{"formula": "Sr5MgP2F", "sg": "#140", "xc": "DFT (r2SCAN)", "enthalpy of formation [eV atom⁻¹]": -1.39}
{"formula": "InHf4S8", "sg": "#166", "xc": "DFT (r2SCAN)", "enthalpy of formation [eV atom⁻¹]": -1.64}
{"formula": "Sc2(SeO3)3", "sg": "P63/m", "xc": "r2SCAN+rVV10", "enthalpy of formation [eV atom⁻¹]": -1.97, "lab value": "Sc2(SeO3)3 (amorphous): formation enthalpy -660.91 kcal/mol (298 K, solution calorimetry)"}
{"formula": "LiMgAlP2", "sg": "#33", "xc": "DFT (r2SCAN)", "enthalpy of formation [eV atom⁻¹]": -0.74}
{"formula": "MgAl2GeP4", "sg": "#121", "xc": "DFT (r2SCAN)", "enthalpy of formation [eV atom⁻¹]": -0.57}
{"formula": "SrRuO3(O2)", "sg": "#2", "xc": "DFT (r2SCAN)", "enthalpy of formation [eV atom⁻¹]": -1.46}
{"formula": "ordered SrZr0.5Ti0.5O3", "sg": "#14", "xc": "DFT (r2SCAN)", "enthalpy of formation [eV atom⁻¹]": -3.51}
{"formula": "Ta17Se3S4", "sg": "#12", "xc": "DFT (r2SCAN)", "enthalpy of formation [eV atom⁻¹]": -0.51}
{"formula": "RaBa23Bi15O60(NO4)", "sg": "#160", "xc": "DFT-PBEsol", "enthalpy of formation [eV atom⁻¹]": -1.77}
{"formula": "brownmillerite-type Sr2In2O5", "xc": "DFT (r2SCAN)", "enthalpy of formation [eV atom⁻¹]": -2.36}
{"formula": "Zr3AuGa", "sg": "#102", "xc": "DFT (r2SCAN)", "enthalpy of formation [eV atom⁻¹]": -0.52}
{"formula": "Lu15Co16Ni17", "sg": "#216", "xc": "DFT (r2SCAN)", "enthalpy of formation [eV atom⁻¹]": -0.28}